{"formula": "InGaZnO4 (amorphous)", "case": "Ga atom (bonded to 4 O; 3.19 Å from the defect) at an O vacancy holding one H (charge +1; as H on metal; the missing O was bonded to 1 In, 1 Ga and 1 Zn; nearest metals Ga at 2.0 Å, In at 2.3 Å, Zn at 2.5 Å, Ga at 2.8 Å and Ga at 3.2 Å)", "xc": "LAK on r2SCAN geometries", "remark": "such values missed their lab check; a learned potential made the glass", "⁷¹Ga quadrupolar coupling constant C_Q [MHz]": -19.6}
{"formula": "amorphous In-Ga-O with In:Ga = 3:1", "case": "Ga atom (bonded to 5 O; 3.35 Å from the defect) at an O vacancy (charge 0; the missing O was bonded to 3 In and 1 Ga; nearest metals Ga at 1.5 Å, In at 1.8 Å, In at 2.4 Å, In at 3.3 Å and Ga at 3.3 Å)", "xc": "HSE06 on r2SCAN geometries", "remark": "such values missed their lab check; a learned potential made the glass", "⁷¹Ga quadrupolar coupling constant C_Q [MHz]": 14.3}